Computed values

| Formula | Symmetry | Case | Theory | Remark | γ_surf [J/m^2] |
|---|---|---|---|---|---|
| trigonal tin(IV) oxide(0001) slab | P3121, #152 | 10.4-Å-thick slab | DFT-PBEsol | - | 0.61 |
| β-AlGaO3(100) slab | C2/m, #12 | 5.9-Å-thick slab | PET-MAD-S 1.6+D3(BJ) (machine-learned potential) | - | 0.96 |
| rhombohedral NiFe(11-20) slab | R-3m, #166 | 7.5-Å-thick slab | MACE-MPA-0 (machine-learned potential) | - | 2.49 |
| InGaS2Te | Imm2 | (010) surface, 11.2 Å film | SevenNet-0 (machine-learned potential) | doubtful: the cell's symmetry or starting geometry may have kept it from a lower structure | 0.42 |